First-principles data

Task: estimate the r²SCAN+rVV10 result for a full inhibitor layer of p-toluidine (bound by toluidine + OH* → C7H8N* + H2O) on OH-terminated amorphous HfO2 (6.7 OH nm⁻²) (1.19 nm² cell, 4.2 molecules per nm²) (remark: one patch of a glass that a learned potential made; the full layer is unfavourable at 200 °C and 100 Pa).
Answer: diameter of the largest gap after removing the most weakly bound molecule 2.7 angstrom, surface coverage θ from the molecules' van der Waals radii 0.98, largest gap diameter 0.4 angstrom and average adsorbate height above the surface (to the top atom of each molecule) 5.1 angstrom

Q: What does r²SCAN+rVV10 give for a full inhibitor layer of ethanol (bound by EtOH + OH* → C2H5O* + H2O) on wurtzite CoO(0001) with 5.7 bridging OH per nm² (a model of cobalt's native oxide) (1.40 nm² cell, 5.7 molecules per nm²)?
A: The diameter of the largest gap after removing the most weakly bound molecule is 1.7 angstrom, the surface coverage θ from the molecules' van der Waals radii is 0.92, the largest gap diameter is 1.2 angstrom and the average adsorbate height above the surface (to the top atom of each molecule) is 2.9 angstrom.